Computed values

Q: What does r2SCAN meta-GGA give for Y4CuAg3Sn2 in Cm, no. 8 (remark: doubtful: the cell and its end members may not have kept one structure)?
A: The energy of mixing from Y2Cu2Sn and Y2Ag2Sn in the Cmmm structure is 11.38 meV/atom.